| Formula | Space group | Functional | ΔH_f [eV per atom] |
|---|---|---|---|
| Rb4Cd2PbSn | Amm2, #38 | r2SCAN | -0.27 |
| ZrPd5 | C2/m, #12 | r2SCAN | -0.60 |
| CdNiPuO6 | C2/c, #15 | r2SCAN+U | -1.74 |
| VCrC | P21/c, #14 | r2SCAN | -0.28 |
| Cu3Nb(PO4)4 | Pm, #6 | r2SCAN | -1.94 |
| Hf2CoRhSb2 | Pm, #6 | r2SCAN | -0.86 |
| Ba2CaC6O6N6 | R-3, #148 | r2SCAN | -1.38 |
| CaSc2Mg3 | P4/mmm, #123 | r2SCAN | -0.04 |